DFT results

Within r2SCAN+rVV10, a surface Ga atom (bonded to 3 As, and to N of the adsorbate; 0.6 Å below the adsorbate-free surface's top heavy atom) beside intact adsorbed N2H4 on clean (110)-oriented In<sub>0.5</sub>Ga<sub>0.5</sub>As surface (0.69 nm⁻² coverage) (remark: the alloy is an ordered stand-in) is found to have a shortest bond length Ga-As of 2.46 Å, a longest bond length Ga-As of 2.47 Å and a bond length Ga-N (to the adsorbate) of 2.10 Å.